Calculations on the monoclinic wolframite-type copper(II) tungstate (010) surface (d_slab = 5.5 Å) with DFT (r2SCAN) (remark: not the ground state) yield a surface energy of 0.4 J/m².

Calculations on Sc replacing Pb in β-lead(IV) oxide (1 of 8 replaced) with HSE12s (remark: doubtful) yield a net spin moment of the cell of 1 μB and a largest spin moment on one atom of 0.201 μB.

With DFT (PBEsol), we obtain for the (101) surface of Nb5IrRh4 in P4/mmm (8.4 Å film) a calculated band gap of 0.0 eV.

Calculations on the CoAl3 (100) surface in P4_2/mnm (d_slab = 12.4 Å) with DFT (PBEsol) yield a density of states within about 0.2 eV of the Fermi level of 0.481 states/eV per atom.

Calculations on La2PdCu3Ge4 in P-4m2 with HISS yield a density of states within about 0.4 eV of the Fermi level of 0.323 states/eV per atom.

Calculations on Mg3Al2GeO8 in Cm with evGW0@r2SCAN yield a calculated widest gap near the Fermi level of 5.717 eV and a calculated gap between filled and empty levels of 5.717 eV.

With r2SCAN+SOC, we obtain for Sr replacing Ca in CaAuIn2 in Cmcm (1 of 8 replaced) a density of states within about 0.4 eV of the Fermi level of 0.312 states/eV per atom.

Calculations on a neutral vacant Ti site (15-fold site) in Ti5CuSb2 in C2/c (32-atom host supercell) with SOGGA yield a density of states within about 0.4 eV of the Fermi level of 1.193 states/eV per atom.

Calculations on the (010) surface of Cu2ZnSnSeTe3 in Cm (12.7 Å film) with DFT (PBEsol) yield a calculated band gap of 0.3 eV.

Calculations on the (010) surface of InPd4Sb3 in Imm2 (11.2 Å film) with hybrid DFT (HSE06) (remark: doubtful: the cells may differ in a second way, such as a distortion that only some of them made, so their differences needn't come from the stated change) yield a work function of 5.1 eV.

With DFT (PBEsol), we obtain for In replacing Ag in Ba4Rh2Ag in I-42d (1 of 4 replaced) a density of states within about 0.4 eV of the Fermi level of 0.513 states/eV per atom.

With DFT (r2SCAN), we obtain for the ZrTi2In5 (100) surface in I4/mmm (d_slab = 4.3 Å) a mean distance to the nearest neighbour of 2.858 Å, a distance between the film's outermost nuclei of 3.348 Å and a shortest distance between two atoms of 2.777 Å.

Calculations on the copper indium disulfide (010) surface in Pna2_1 (d_slab = 15.5 Å) with hybrid DFT (HSE06) yield an electron affinity of 4.2 eV. Experimentally, CuInS2 (chalcopyrite, I-42d) has an electron affinity of 4.04 eV.

With DFT-LDA, we obtain for Hf replacing Ag in silver tetracyanoborate in P-43m (1 of 4 replaced) a net spin moment of the cell of 1 μB and a largest spin moment on one atom of 0.395 μB.

With DFT (r2SCAN), we obtain for the CaLa2HfO6 (010) surface in P2_1/c (d_slab = 11.9 Å) an electron affinity of 1.8 eV.

Calculations on TiIr2Cu in P4/mmm with hybrid DFT (HSE06) yield a density of states within about 0.4 eV of the Fermi level of 0.616 states/eV per atom.

Calculations on RhCoRu2Ni2 in Cm with DFT (r2SCAN) yield a density of states within about 0.4 eV of the Fermi level of 1.165 states/eV per atom, a spin polarisation near the Fermi level of -10.41 % and a largest spin moment on one atom of 2.032 μB.

Calculations on the Ag3PTe4 (110) surface in Pmn2_1 (d_slab = 11.3 Å) with vdW-DF yield a calculated smallest direct gap of 0.896 eV.

Calculations on Ba substituting for Ti in γ-TiAl in P4/mmm (1 in 16) with SevenNet-0 (machine-learned potential) yield a substitution energy of 3.7 eV.

With PET-OMat-S (machine-learned potential), we obtain for Sb replacing Cu in NaTl3Cu4Te2O12 in C2/m (1 of 8 replaced) (remark: not the ground state) a substitution energy of -0.8 eV.

With DFT (r2SCAN), we obtain for the TiNbMnRu (110) surface in P4mm (d_slab = 6.4 Å) (remark: doubtful) a magnetic moment of 0.4 μB per atom.

Calculations on ordered In0.25Ga0.75P0.75Sb0.25 in Pm with hybrid DFT (HSE06) yield an electron effective mass of 0.10 electron masses.

With DFT (r2SCAN), we obtain for a neutral N vacancy (site 1 of 3) in Ga6Al2N3As5 in P1 (32-atom cell) a calculated gap between filled and empty levels of 0.000 eV.

With HSE12, we obtain for the Cs2PtF4Cl2 (100) surface in I4/mmm (d_slab = 3.5 Å) a calculated smallest direct gap of 4.420 eV.

Calculations on the Sc3Pt3CuGe2 (10-10) surface in P-62m (d_slab = 5.7 Å) with DFT (PBEsol) yield a work function of 3.9 eV.

Calculations on ordered PbS0.6Se0.4 in I4/mmm with DFT (r2SCAN) yield an electron effective mass of 0.17 electron masses.

With hybrid DFT (HSE06), we obtain for the (11-20) surface of SnGe4Se2Te3 in R3m (6.2 Å film) (remark: doubtful: the cell's symmetry or starting geometry may have kept it from a lower structure) an ionization energy of 5.2 eV.

With DFT (r2SCAN), we obtain for the (010) surface of CdHg4SeTe4 in Imm2 (6.8 Å film) a surface energy of 0.2 J/m².

With DFT (PBEsol), we obtain for a (110)-oriented slab of thorium monoselenide (around 10 angstroms thick, outermost thorium swapped out for yttrium) a mean distance to the nearest neighbour of 3.014 Å, a height between the outermost atoms of 7.568 Å and a distance from a replaced site to the nearest atom of the rest of the film of 2.962 Å.

With hybrid DFT (HSE06), we obtain for Cs2NaNbOF5 in I4mm (remark: doubtful: the average over energy may be far from the value at the Fermi level itself, and can even change the other way) a density of states within about 0.4 eV of the Fermi level of 0.278 states/eV per atom.

With hybrid DFT (HSE06), we obtain for the TiCuSb (001) surface in I4/mmm (d_slab = 13.4 Å) (remark: doubtful: it includes the strain energy of another functional's geometry) a surface energy of 0.9 J/m².

With DFT (r2SCAN), we obtain for the Fe4Pt2Pd2Ni (100) surface in C2/m (d_slab = 10.7 Å) a surface energy of 2.0 J/m².